DFT results

Crystal	Symmetry	System	Method	Remark	Substitution energy E_sub [eV]
CuInTe2	I-42d, #122	Ta_In defect, site fraction 1/8	N12	doubtful: it includes the strain energy of another functional's geometry	2.6
Cr3Ge	Pm-3n	Sn substituting for Ge, 1 in 8	vdW-DF-cx	-	1.6
Sc2Cu4Ga3Al	P-4m2	Mn substituting for Cu (site 1 of 3), 1 in 16	MACE-MPA-0 (machine-learned potential)	-	0.3
Hf4SiC2	P21/m	Ge substituting for C, 1 in 8	r2SCAN+SOC	doubtful: it includes the strain energy of another functional's geometry	2.5